Q: What does PBEsol give for rhombohedral Sn2NaAs2 [#166] (at 2 GPa)?
A: The volumetric strain is -4.707 %.

Task: estimate the PBEsol result for rhombohedral VNb2Hf2C5 [#160] (at 1.5 GPa).
Answer: volumetric strain -0.506 %

Task: estimate the r2SCAN result for trigonal In4Cu7Ni [#164] (at 8 GPa).
Answer: volumetric strain -5.561 %

Task: estimate the PBEsol result for SrSiSb [R3] (at 1 GPa).
Answer: volumetric strain -2.273 %